Simulation summary

We ran r2SCAN meta-GGA on Ga₄HfRu₅ (P4/mmm) and found that its Hf 5d partial density of states at the Fermi level per eV per Hf atom is 0.21, its Ru 4d partial density of states at the Fermi level per eV per Ru atom is 1.07, its Ga 4s partial density of states at the Fermi level per eV per Ga atom is 0.009 and its Ga 4p partial density of states at the Fermi level per eV per Ga atom is 0.14. We ran r2SCAN meta-GGA on Ga₃Ti₄ (P6₃/m) and found that its Ti 3d partial density of states at the Fermi level per eV per Ti atom is 0.86, its Ga 4s partial density of states at the Fermi level per eV per Ga atom is 0.009 and its Ga 4p partial density of states at the Fermi level per eV per Ga atom is 0.14. When Sr2Au6Ge3 (P-62m) is calculated with r2SCAN meta-GGA, the Sr 4d partial density of states at the Fermi level per eV per Sr atom is 0.37, the Au 5d partial density of states at the Fermi level per eV per Au atom is 0.12, the Ge 4s partial density of states at the Fermi level per eV per Ge atom is 0.050 and the Ge 4p partial density of states at the Fermi level per eV per Ge atom is 0.63. When HfIr₄SnZn₂ (P4/mmm) is calculated with r2SCAN meta-GGA, the Hf 5d partial density of states at the Fermi level per eV per Hf atom is 0.12, the Ir 5d partial density of states at the Fermi level per eV per Ir atom is 0.27, the Zn 3d partial density of states at the Fermi level per eV per Zn atom is 0.009, the Sn 5s partial density of states at the Fermi level per eV per Sn atom is 0.035 and the Sn 5p partial density of states at the Fermi level per eV per Sn atom is 0.091. We ran r2SCAN meta-GGA on SrNi3Sn2 (C2/m) and found that its Sr 4d partial density of states at the Fermi level per eV per Sr atom is 0.40, its Ni 3d partial density of states at the Fermi level per eV per Ni atom is 0.67, its Sn 5s partial density of states at the Fermi level per eV per Sn atom is 0.050 and its Sn 5p partial density of states at the Fermi level per eV per Sn atom is 0.41. When Al₄Mn₅V (P4/mmm) is calculated with r2SCAN meta-GGA, the V 3d partial density of states at the Fermi level per eV per V atom is 0.34, the Mn 3d partial density of states at the Fermi level per eV per Mn atom is 0.57 and the Al 3p partial density of states at the Fermi level per eV per Al atom is 0.19. We ran r2SCAN meta-GGA on Ni₁₂P₇Zr₂ (P-6) and found that its Zr 4d partial density of states at the Fermi level per eV per Zr atom is 0.60, its Ni 3d partial density of states at the Fermi level per eV per Ni atom is 0.37 and its P 3p partial density of states at the Fermi level per eV per P atom is 0.19. We ran r2SCAN meta-GGA on filled skutterudite Co₄LaSb₁₂ and found that its La 5d partial density of states at the Fermi level per eV per La atom is 0.58, its La 4f partial density of states at the Fermi level per eV per La atom is 0.11, its Co 3d partial density of states at the Fermi level per eV per Co atom is 0.45, its Sb 5s partial density of states at the Fermi level per eV per Sb atom is 0.062 and its Sb 5p partial density of states at the Fermi level per eV per Sb atom is 0.22. When CaGa₃Pd (Cmcm) is calculated with r2SCAN meta-GGA, the Ca 3d partial density of states at the Fermi level per eV per Ca atom is 0.23, the Pd 4d partial density of states at the Fermi level per eV per Pd atom is 0.15, the Ga 4s partial density of states at the Fermi level per eV per Ga atom is 0.032 and the Ga 4p partial density of states at the Fermi level per eV per Ga atom is 0.22. When Ag₄Au₄Te (I4/mmm) is calculated with r2SCAN meta-GGA, the Ag 4d partial density of states at the Fermi level per eV per Ag atom is 0.045, the Au 5d partial density of states at the Fermi level per eV per Au atom is 0.088, the Te 5s partial density of states at the Fermi level per eV per Te atom is 0.029 and the Te 5p partial density of states at the Fermi level per eV per Te atom is 0.44. We ran r2SCAN meta-GGA on Ti₂W (P2₁/m) and found that its Ti 3d partial density of states at the Fermi level per eV per Ti atom is 1.19 and its W 5d partial density of states at the Fermi level per eV per W atom is 0.62. When Ga₄Ni₃PtY₂ (P-4m2) is calculated with r2SCAN meta-GGA, the Y 4d partial density of states at the Fermi level per eV per Y atom is 0.76, the Ni 3d partial density of states at the Fermi level per eV per Ni atom is 0.55, the Pt 5d partial density of states at the Fermi level per eV per Pt atom is 0.22, the Ga 4s partial density of states at the Fermi level per eV per Ga atom is 0.035 and the Ga 4p partial density of states at the Fermi level per eV per Ga atom is 0.49. We ran r²SCAN+rVV10 on Tl2MnSb2Se6 (C2/m) and found that its Tl 6s partial density of states at the Fermi level per eV per Tl atom is 0.070, its Tl 6p partial density of states at the Fermi level per eV per Tl atom is 0.12, its Mn 3d partial density of states at the Fermi level per eV per Mn atom is 0.54, its Sb 5s partial density of states at the Fermi level per eV per Sb atom is 0.25, its Sb 5p partial density of states at the Fermi level per eV per Sb atom is 0.043 and its Se 4p partial density of states at the Fermi level per eV per Se atom is 0.53. When In₂Sr₃Zn₉ (Immm) is calculated with r2SCAN meta-GGA, the Sr 4d partial density of states at the Fermi level per eV per Sr atom is 0.76, the Zn 3d partial density of states at the Fermi level per eV per Zn atom is 0.008, the In 5s partial density of states at the Fermi level per eV per In atom is 0.060 and the In 5p partial density of states at the Fermi level per eV per In atom is 0.54. We ran r2SCAN meta-GGA on B₂Ni₅ (C2/c) and found that its Ni 3d partial density of states at the Fermi level per eV per Ni atom is 0.52 and its B 2p partial density of states at the Fermi level per eV per B atom is 0.18. When ZrCuSi (I4/mmm) is calculated with r2SCAN meta-GGA, the Zr 4d partial density of states at the Fermi level per eV per Zr atom is 0.59, the Cu 3d partial density of states at the Fermi level per eV per Cu atom is 0.10 and the Si 3p partial density of states at the Fermi level per eV per Si atom is 0.13. We ran r2SCAN meta-GGA on Ca₂GaZn₃ (Cm) and found that its Ca 3d partial density of states at the Fermi level per eV per Ca atom is 0.47, its Zn 3d partial density of states at the Fermi level per eV per Zn atom is 0.006, its Ga 4s partial density of states at the Fermi level per eV per Ga atom is 0.025 and its Ga 4p partial density of states at the Fermi level per eV per Ga atom is 0.37. When CuGaSc (P-62m) is calculated with r2SCAN meta-GGA, the Sc 3d partial density of states at the Fermi level per eV per Sc atom is 0.52, the Cu 3d partial density of states at the Fermi level per eV per Cu atom is 0.062, the Ga 4s partial density of states at the Fermi level per eV per Ga atom is 0.019 and the Ga 4p partial density of states at the Fermi level per eV per Ga atom is 0.22. We ran r2SCAN meta-GGA on GeNi₄P₃Sr₂ (P4mm) and found that its Sr 4d partial density of states at the Fermi level per eV per Sr atom is 0.39, its Ni 3d partial density of states at the Fermi level per eV per Ni atom is 0.71, its Ge 4s partial density of states at the Fermi level per eV per Ge atom is 0.049, its Ge 4p partial density of states at the Fermi level per eV per Ge atom is 0.38 and its P 3p partial density of states at the Fermi level per eV per P atom is 0.49. We ran r2SCAN meta-GGA on CoLaSn₂ (Pnma) and found that its La 5d partial density of states at the Fermi level per eV per La atom is 0.22, its La 4f partial density of states at the Fermi level per eV per La atom is 0.042, its Co 3d partial density of states at the Fermi level per eV per Co atom is 0.34, its Sn 5s partial density of states at the Fermi level per eV per Sn atom is 0.019 and its Sn 5p partial density of states at the Fermi level per eV per Sn atom is 0.12. When GaLa₄Pt (P2₁/m) is calculated with r2SCAN meta-GGA, the La 5d partial density of states at the Fermi level per eV per La atom is 0.95, the La 4f partial density of states at the Fermi level per eV per La atom is 0.10, the Pt 5d partial density of states at the Fermi level per eV per Pt atom is 0.17, the Ga 4s partial density of states at the Fermi level per eV per Ga atom is 0.035 and the Ga 4p partial density of states at the Fermi level per eV per Ga atom is 0.65. When Br₁₂Cs₄KMn₃ (Im-3m) is calculated with r²SCAN+U+rVV10, the Mn 3d partial density of states at the Fermi level per eV per Mn atom is 0.53 and the Br 4p partial density of states at the Fermi level per eV per Br atom is 0.39. When As₄NiPd₃Ti₂Zr (Pm) is calculated with r2SCAN meta-GGA, the Zr 4d partial density of states at the Fermi level per eV per Zr atom is 0.26, the Ti 3d partial density of states at the Fermi level per eV per Ti atom is 0.46, the Ni 3d partial density of states at the Fermi level per eV per Ni atom is 0.21, the Pd 4d partial density of states at the Fermi level per eV per Pd atom is 0.072, the As 4s partial density of states at the Fermi level per eV per As atom is 0.004 and the As 4p partial density of states at the Fermi level per eV per As atom is 0.073. We ran r2SCAN meta-GGA on CrGe₄Pt₃Y₂ (P-4m2) and found that its Y 4d partial density of states at the Fermi level per eV per Y atom is 0.44, its Cr 3d partial density of states at the Fermi level per eV per Cr atom is 0.42, its Pt 5d partial density of states at the Fermi level per eV per Pt atom is 0.18, its Ge 4s partial density of states at the Fermi level per eV per Ge atom is 0.045 and its Ge 4p partial density of states at the Fermi level per eV per Ge atom is 0.23.